Task: estimate the HSE06 on r2SCAN geometries result for an O atom (bonded to 2 Ga; to 3 Ga without the defect; 2.69 Å from the defect) at an O vacancy holding two H (charge 0; as two H on metals; the missing O was bonded to 3 Ga; nearest metals Ga at 1.9 Å, Ga at 2.3 Å, Ga at 2.7 Å, Ga at 3.0 Å and Ga at 3.3 Å) in amorphous In-Ga oxide (In:Ga = 1:2) (remark: such values missed their lab check; a learned potential made the glass; includes a lasting rearrangement of the glass; the sign means little, as η is near 1).
Answer: ¹⁷O C_Q 4.31 MHz

Task: estimate the HSE06 on r2SCAN geometries result for an O atom (bonded to 4 Zn; 2.41 Å from the defect) at interstitial H (charge -1; as a hydroxyl; nearest metals Zn at 2.4 Å, Zn at 2.4 Å, Zn at 2.7 Å, Zn at 2.8 Å and Zn at 2.9 Å) in amorphous In-Zn oxide (In:Zn = 1:3) (remark: such values missed their lab check; a learned potential made the glass; it may ionize in a larger cell; metals trap two of the electrons, and in HSE06 such forms are almost never as stable as charge +1; includes a lasting rearrangement of the glass).
Answer: ¹⁷O C_Q -1.63 MHz

Q: What does LAK on r2SCAN geometries give for an O atom (bonded to 3 In and 1 Zn; 2.67 Å from the defect) at interstitial H (charge +1; as a hydroxyl; nearest metals Zn at 2.4 Å, Ga at 2.5 Å, In at 2.6 Å, In at 2.8 Å and In at 2.9 Å) in a-InGaZnO (In:Ga:Zn = 4:1:1) (remark: such values missed their lab check; a learned potential made the glass)?
A: The ¹⁷O C_Q is -1.51 MHz.

Q: What does HSE06 on r2SCAN geometries give for an O atom (bonded to 3 Ga; 3.10 Å from the defect) at interstitial H (charge -1; as a hydroxyl; nearest metals Ga at 2.4 Å, Zn at 2.5 Å, Zn at 3.1 Å, Ga at 3.1 Å and Zn at 3.2 Å) in amorphous Ga-Zn oxide (Ga:Zn = 2:1) (remark: such values missed their lab check; a learned potential made the glass; it may ionize in a larger cell; metals trap two of the electrons)?
A: The ¹⁷O C_Q is 7.04 MHz.

Task: estimate the r²SCAN result for an O atom (bonded to 3 In; 3.77 Å from the defect) at an O vacancy holding two H (charge 0; as two H on metals; the missing O was bonded to 3 In and 1 Ga; nearest metals In at 2.1 Å, Ga at 2.2 Å, In at 2.4 Å, In at 2.4 Å and Ga at 3.7 Å) in a-InGaZnO (In:Ga:Zn = 3:2:1) (remark: such values missed their lab check; a learned potential made the glass).
Answer: ¹⁷O C_Q 2.43 MHz and asymmetry parameter η of the electric field gradient tensor 0.45

Task: estimate the r²SCAN result for an O atom (bonded to 1 Ga and 3 Zn; 2.93 Å from the defect) at an O vacancy with one H 2.8 Å away (charge -1; as H on metal; the missing O was bonded to 2 Ga and 1 Zn; the metals nearest to the vacant site are Ga at 1.5 Å, Zn at 1.9 Å, Ga at 2.1 Å, Zn at 3.3 Å and Ga at 3.4 Å) in gallium zinc oxide (amorphous, 1 Ga per 1 Zn) (remark: such values missed their lab check; a learned potential made the glass; metals trap two of the electrons; the sign means little, as η is near 1).
Answer: ¹⁷O C_Q -3.10 MHz and asymmetry parameter η of the electric field gradient tensor 0.92

Q: What does r²SCAN give for an O atom (bonded to 2 In and 2 Zn at 2.00 to 2.26 Å) in indium zinc oxide (amorphous, 1 In per 5 Zn) (defect-free quenched configuration #4) (remark: such values missed their lab check; a learned potential made the glass)?
A: The ¹⁷O C_Q is -2.70 MHz and the asymmetry parameter η of the electric field gradient tensor is 0.18.

Task: estimate the HSE06 on r2SCAN geometries result for an O atom (bonded to 3 In and 1 Zn at 2.01 to 2.18 Å) in a-InGaZnO (In:Ga:Zn = 3:1:1) (defect-free quenched configuration #6) (remark: such values missed their lab check; a learned potential made the glass).
Answer: ¹⁷O C_Q -1.97 MHz

Task: estimate the HSE06 on r2SCAN geometries result for an O atom (neighbours Ga at 1.87 Å (which has 4 O), Ga at 1.87 Å (4 O), Zn at 1.97 Å (4 O); 2.53 Å from the defect) at an O vacancy (charge 0; the missing O was bonded to 2 Ga and 1 Zn; nearest metals Ga at 1.4 Å, Ga at 1.6 Å, Zn at 2.3 Å, Ga at 2.8 Å and Ga at 3.2 Å) in gallium zinc oxide (amorphous, 5 Ga per 1 Zn) (remark: such values missed their lab check; a learned potential made the glass).
Answer: ¹⁷O C_Q 5.36 MHz and asymmetry parameter η of the electric field gradient tensor 0.41

Task: estimate the r²SCAN result for an O atom (bonded to 2 In and 1 Ga at 1.91 to 2.05 Å) in amorphous In-Ga-Zn oxide (In:Ga:Zn = 2:3:1) (defect-free, quenched sample 4) (remark: such values missed their lab check; a learned potential made the glass).
Answer: ¹⁷O C_Q 5.57 MHz and asymmetry parameter η of the electric field gradient tensor 0.16

Task: estimate the r²SCAN result for an O atom (bonded to 2 In and 1 Ga; 3.39 Å from the defect) at an O vacancy with one H 2.5 Å away (charge -1; as H on metal; the missing O was bonded to 3 In and 1 Zn; the metals nearest to the vacant site are In at 1.6 Å, In at 1.8 Å, Zn at 2.7 Å, In at 2.7 Å and In at 3.3 Å) in a-InGaZnO (In:Ga:Zn = 5:1:3) (remark: such values missed their lab check; a learned potential made the glass; metals trap two of the electrons, and in HSE06 such forms are almost never as stable as charge +1).
Answer: ¹⁷O C_Q 4.26 MHz and asymmetry parameter η of the electric field gradient tensor 0.84

Q: What does r²SCAN give for an O atom (bonded to 1 In and 2 Zn; to 1 In, 1 Ga and 2 Zn without the defect; 2.30 Å from the defect) at an O vacancy (charge +2; the missing O was bonded to 1 In, 1 Ga and 1 Zn; nearest metals In at 2.1 Å, Zn at 2.3 Å, Ga at 2.6 Å, Ga at 3.7 Å and Ga at 3.9 Å) in amorphous In-Ga-Zn oxide (In:Ga:Zn = 1:2:1) (remark: such values missed their lab check; a learned potential made the glass)?
A: The ¹⁷O C_Q is 6.54 MHz and the asymmetry parameter η of the electric field gradient tensor is 0.53.